DFT results

PdNiSi [P-62m], (10-10) surface, 5.3 Å film by PBE -> density of states within about 0.2 eV of the Fermi level 0.416 states/eV per atom
ordered SnS₁.₅Se₀.₅ [P3m1], antimony at the selenium position (Sb_Se), 1 in 4 by revPBE+D3(BJ) -> substitution energy 1.56 eV